r²SCAN run on Hf4AuIn in No. 123 finished: states at the Fermi level per eV per atom of its element (Hf 5d) = 0.59, states at the Fermi level per eV per atom of its element (Au 5d) = 0.057, states at the Fermi level per eV per atom of its element (In 5s) = 0.059, states at the Fermi level per eV per atom of its element (In 5p) = 0.39
r²SCAN run on Zr3FeZn2 in No. 123 finished: states at the Fermi level per eV per atom of its element (Zr 4d) = 0.74, states at the Fermi level per eV per atom of its element (Fe 3d) = 0.54, states at the Fermi level per eV per atom of its element (Zn 3d) = 0.012
r²SCAN run on Sc4C2As in Cmcm finished: states at the Fermi level per eV per atom of its element (Sc 3d) = 0.25, states at the Fermi level per eV per atom of its element (C 2p) = 0.030, states at the Fermi level per eV per atom of its element (As 4s) = 0.001, states at the Fermi level per eV per atom of its element (As 4p) = 0.044
r²SCAN run on TiIr3Al2 in No. 123 finished: states at the Fermi level per eV per atom of its element (Ti 3d) = 0.77, states at the Fermi level per eV per atom of its element (Ir 5d) = 0.25, states at the Fermi level per eV per atom of its element (Al 3p) = 0.085
r²SCAN run on Ag2Zn5Ga5 in C2/m finished: states at the Fermi level per eV per atom of its element (Ag 4d) = 0.047, states at the Fermi level per eV per atom of its element (Zn 3d) = 0.009, states at the Fermi level per eV per atom of its element (Ga 4s) = 0.11, states at the Fermi level per eV per atom of its element (Ga 4p) = 0.31
r2SCAN+rVV10 run on CuInTiTe3 in P21/m finished: states at the Fermi level per eV per atom of its element (Cu 3d) = 0.010, states at the Fermi level per eV per atom of its element (In 5s) = 0.030, states at the Fermi level per eV per atom of its element (In 5p) = 0.020, states at the Fermi level per eV per atom of its element (Ti 3d) = 0.47, states at the Fermi level per eV per atom of its element (Te 5s) = 0.002, states at the Fermi level per eV per atom of its element (Te 5p) = 0.034
r2SCAN+rVV10 run on La4GeTeSe2 in No. 10 finished: states at the Fermi level per eV per atom of its element (La 5d) = 0.58, states at the Fermi level per eV per atom of its element (La 4f) = 0.10, states at the Fermi level per eV per atom of its element (Ge 4s) = 0.002, states at the Fermi level per eV per atom of its element (Ge 4p) = 0.13, states at the Fermi level per eV per atom of its element (Te 5s) = 0.001, states at the Fermi level per eV per atom of its element (Te 5p) = 0.060
r²SCAN run on MgMnTiS4 in No. 74 finished: states at the Fermi level per eV per atom of its element (Mn 3d) = 0.24, states at the Fermi level per eV per atom of its element (Ti 3d) = 0.60, states at the Fermi level per eV per atom of its element (S 3p) = 0.14
r²SCAN run on Mn3Co8Si5 in No. 221 finished: states at the Fermi level per eV per atom of its element (Mn 3d) = 0.21, states at the Fermi level per eV per atom of its element (Co 3d) = 0.16, states at the Fermi level per eV per atom of its element (Si 3p) = 0.14
r²SCAN run on Hf4Ru5In in P4/mmm finished: states at the Fermi level per eV per atom of its element (Hf 5d) = 0.11, states at the Fermi level per eV per atom of its element (Ru 4d) = 0.18, states at the Fermi level per eV per atom of its element (In 5s) = 0.005, states at the Fermi level per eV per atom of its element (In 5p) = 0.18
r²SCAN run on CaLa2Rh4As3 in P-4m2 finished: states at the Fermi level per eV per atom of its element (Ca 3d) = 0.068, states at the Fermi level per eV per atom of its element (La 5d) = 0.27, states at the Fermi level per eV per atom of its element (La 4f) = 0.054, states at the Fermi level per eV per atom of its element (Rh 4d) = 0.33, states at the Fermi level per eV per atom of its element (As 4s) = 0.013, states at the Fermi level per eV per atom of its element (As 4p) = 0.19
r2SCAN+rVV10 run on Ba2BiSe4 in No. 55 finished: states at the Fermi level per eV per atom of its element (Ba 5d) = 0.13, states at the Fermi level per eV per atom of its element (Bi 6s) = 0.43, states at the Fermi level per eV per atom of its element (Bi 6p) = 0.067, states at the Fermi level per eV per atom of its element (Se 4p) = 0.93
r²SCAN run on CaRuZn3 in No. 63 finished: states at the Fermi level per eV per atom of its element (Ca 3d) = 0.34, states at the Fermi level per eV per atom of its element (Ru 4d) = 0.84, states at the Fermi level per eV per atom of its element (Zn 3d) = 0.011
r²SCAN run on Pd5Sn3 in No. 65 finished: states at the Fermi level per eV per atom of its element (Pd 4d) = 0.25, states at the Fermi level per eV per atom of its element (Sn 5s) = 0.11, states at the Fermi level per eV per atom of its element (Sn 5p) = 0.35
r²SCAN run on Mg2PtZn6 in No. 12 finished: states at the Fermi level per eV per atom of its element (Pt 5d) = 0.16, states at the Fermi level per eV per atom of its element (Zn 3d) = 0.006
r2SCAN+rVV10 run on MnTaTe4 in No. 12 finished: states at the Fermi level per eV per atom of its element (Mn 3d) = 0.23, states at the Fermi level per eV per atom of its element (Ta 5d) = 0.63, states at the Fermi level per eV per atom of its element (Te 5s) = 0.009, states at the Fermi level per eV per atom of its element (Te 5p) = 0.31
r²SCAN run on Ti3Zn2Ga4 in No. 12 finished: states at the Fermi level per eV per atom of its element (Ti 3d) = 0.78, states at the Fermi level per eV per atom of its element (Zn 3d) = 0.014, states at the Fermi level per eV per atom of its element (Ga 4s) = 0.010, states at the Fermi level per eV per atom of its element (Ga 4p) = 0.094
r²SCAN run on Mo3Fe2N in P4132 finished: states at the Fermi level per eV per atom of its element (Mo 4d) = 0.60, states at the Fermi level per eV per atom of its element (Fe 3d) = 0.97, states at the Fermi level per eV per atom of its element (N 2p) = 0.081
r²SCAN run on La2Pd4ZnSi3 in No. 115 finished: states at the Fermi level per eV per atom of its element (La 5d) = 0.74, states at the Fermi level per eV per atom of its element (La 4f) = 0.079, states at the Fermi level per eV per atom of its element (Pd 4d) = 0.24, states at the Fermi level per eV per atom of its element (Zn 3d) = 0.010, states at the Fermi level per eV per atom of its element (Si 3p) = 0.50
r²SCAN run on FePd5Pt6 in No. 71 finished: states at the Fermi level per eV per atom of its element (Fe 3d) = 0.34, states at the Fermi level per eV per atom of its element (Pd 4d) = 0.94, states at the Fermi level per eV per atom of its element (Pt 5d) = 0.95
r2SCAN+rVV10 run on BaCuSb in P63/mmc finished: states at the Fermi level per eV per atom of its element (Ba 5d) = 0.11, states at the Fermi level per eV per atom of its element (Cu 3d) = 0.010, states at the Fermi level per eV per atom of its element (Sb 5s) = 0.00, states at the Fermi level per eV per atom of its element (Sb 5p) = 0.036
r²SCAN run on SrAu2Al3 in No. 12 finished: states at the Fermi level per eV per atom of its element (Sr 4d) = 0.46, states at the Fermi level per eV per atom of its element (Au 5d) = 0.088, states at the Fermi level per eV per atom of its element (Al 3p) = 0.39
r²SCAN run on Ba2AuGa3Ge4 in No. 115 finished: states at the Fermi level per eV per atom of its element (Ba 5d) = 0.20, states at the Fermi level per eV per atom of its element (Au 5d) = 0.087, states at the Fermi level per eV per atom of its element (Ga 4s) = 0.090, states at the Fermi level per eV per atom of its element (Ga 4p) = 0.20, states at the Fermi level per eV per atom of its element (Ge 4s) = 0.059, states at the Fermi level per eV per atom of its element (Ge 4p) = 0.36
r²SCAN run on Sm2Co5Ga2 in No. 166 finished: states at the Fermi level per eV per atom of its element (Sm 5d) = 0.36, states at the Fermi level per eV per atom of its element (Co 3d) = 0.67, states at the Fermi level per eV per atom of its element (Ga 4s) = 0.030, states at the Fermi level per eV per atom of its element (Ga 4p) = 0.19
r²SCAN run on YAg5Ga7 in No. 44 finished: states at the Fermi level per eV per atom of its element (Y 4d) = 0.59, states at the Fermi level per eV per atom of its element (Ag 4d) = 0.055, states at the Fermi level per eV per atom of its element (Ga 4s) = 0.082, states at the Fermi level per eV per atom of its element (Ga 4p) = 0.24
r²SCAN run on LaMnGe3 in No. 65 finished: states at the Fermi level per eV per atom of its element (La 5d) = 0.49, states at the Fermi level per eV per atom of its element (La 4f) = 0.11, states at the Fermi level per eV per atom of its element (Mn 3d) = 0.58, states at the Fermi level per eV per atom of its element (Ge 4s) = 0.045, states at the Fermi level per eV per atom of its element (Ge 4p) = 0.20
r²SCAN run on LuFe4Ge2 in No. 136 finished: states at the Fermi level per eV per atom of its element (Lu 5d) = 0.36, states at the Fermi level per eV per atom of its element (Lu 4f) = 0.003, states at the Fermi level per eV per atom of its element (Fe 3d) = 0.55, states at the Fermi level per eV per atom of its element (Ge 4s) = 0.021, states at the Fermi level per eV per atom of its element (Ge 4p) = 0.31
r²SCAN run on DyNiZn in No. 189 finished: states at the Fermi level per eV per atom of its element (Dy 5d) = 0.95, states at the Fermi level per eV per atom of its element (Ni 3d) = 0.45, states at the Fermi level per eV per atom of its element (Zn 3d) = 0.010
r²SCAN run on La3Al4Si6 in P-3m1 finished: states at the Fermi level per eV per atom of its element (La 5d) = 0.56, states at the Fermi level per eV per atom of its element (La 4f) = 0.11, states at the Fermi level per eV per atom of its element (Al 3p) = 0.13, states at the Fermi level per eV per atom of its element (Si 3p) = 0.16
r²SCAN run on LaZnGa4 in No. 191 finished: states at the Fermi level per eV per atom of its element (La 5d) = 0.55, states at the Fermi level per eV per atom of its element (La 4f) = 0.063, states at the Fermi level per eV per atom of its element (Zn 3d) = 0.012, states at the Fermi level per eV per atom of its element (Ga 4s) = 0.055, states at the Fermi level per eV per atom of its element (Ga 4p) = 0.23
r2SCAN+rVV10 run on PtV2S6 in No. 12 finished: states at the Fermi level per eV per atom of its element (Pt 5d) = 0.035, states at the Fermi level per eV per atom of its element (V 3d) = 0.33, states at the Fermi level per eV per atom of its element (S 3p) = 0.15
r²SCAN run on La2Ir in Pnma finished: states at the Fermi level per eV per atom of its element (La 5d) = 0.83, states at the Fermi level per eV per atom of its element (La 4f) = 0.086, states at the Fermi level per eV per atom of its element (Ir 5d) = 0.24